DFT results

| crystal | system | method | remark | integrated spin density summed over all Ge sites [electrons] | integrated spin density summed over all H sites [electrons] | integrated spin density summed over all O sites [electrons] | integrated spin density summed over all Y sites [electrons] |
|---|---|---|---|---|---|---|---|
| quartz-type GeO2 | pair made of yttrium replacing germanium and an interstitial hydrogen atom (Y_Ge–H_i), defect charge +1, electron spin 1/2, point symmetry ~C1 | PBEsol on HSE06 geometries | a lower, rearranged state exists | -0.01 | 0.00 | 1.01 | 0.00 |